Calculated properties

* surface reaction Ti(NH₂)Cl_ads → Ti(NH)Cl_ads + H_ads on TiN(100), N/Ti termination: RPBE//rev-vdW-DF2 (remark: this method puts whole depositions too far uphill) reaction energy with each species adsorbed separately 0.62 eV
* surface decomposition of MoO₂I₂* to MoO₂I* + I* on the Si termination of tetragonal-phase MoSi₂(112): RPBE//rev-vdW-DF2 (remark: this method puts whole depositions too far uphill; the surface itself rearranges) reaction energy with each species adsorbed separately -1.47 eV